{"formula": "wurtzite Al0.67Sc0.33N(0001) film sandwiched between two Pt(111) electrodes under short-circuit boundary conditions", "case": "8 cation planes thick, ordered alloy with zigzag chains of the rarer cation, fcc Pt strained to fit the film, abrupt single-domain model, with W in place of the metal of the electrode's first plane at its top interface, polarized away from the top interface", "xc": "r²SCAN+rVV10", "remark": "not checked against measurements", "fraction of the bulk out-of-plane polarization retained at the center of the film [%]": 108}
{"formula": "wurtzite AlN(0001) film sandwiched between two Pt(111) electrodes under short-circuit boundary conditions", "case": "8 cation planes thick, fcc Pt strained to fit the film, abrupt single-domain model, with 1/3 N removed and 1/3 O added for each outermost cation at its top interface, polarized away from the top interface", "xc": "r²SCAN+rVV10", "remark": "not checked against measurements; an electrode reconstructed", "fraction of the bulk out-of-plane polarization retained at the center of the film [%]": 100}
{"formula": "a shorted capacitor of polar (Pca21) Hf0.5Zr0.5O2 (001) between Si-ended CoSi2(001) electrodes", "case": "8 cation planes thick, ordered alloy, fluorite-type CoSi2 strained to fit the film, abrupt single-domain model, polarization counted from cubic fluorite, with 1/2 N added for each outermost cation at its top interface, polarized away from the top interface", "xc": "r²SCAN+rVV10", "remark": "not checked against measurements; the electrode is strained by up to 5.1%", "fraction of the bulk out-of-plane polarization retained at the center of the film [%]": 106}
{"formula": "a shorted capacitor of polar (Pca21) Hf0.5Zr0.5O2 (111) between Ru(0001) electrodes", "case": "6 cation planes thick, ordered alloy, hcp Ru strained to fit the film, single domain, polarization counted from cubic fluorite, with Ga in place of all the outermost cations and 1/2 O removed for each outermost cation at its top interface, polarized away from the top interface", "xc": "r²SCAN+rVV10", "remark": "not checked against measurements", "fraction of the bulk out-of-plane polarization retained at the center of the film [%]": 91}
{"formula": "short-circuited TiN(111)/Pca2_1-Hf0.5Zr0.5O2(001)/TiN(111) heterostructure with each electrode terminated by its N plane", "case": "8 cation planes thick, ordered alloy, rock-salt TiN strained to fit the film, abrupt single-domain model, polarization counted from cubic fluorite, with 1/2 H added for each outermost cation at its top interface, polarized away from the top interface", "xc": "r²SCAN+rVV10", "remark": "not checked against measurements; an electrode reconstructed", "fraction of the bulk out-of-plane polarization retained at the center of the film [%]": 140}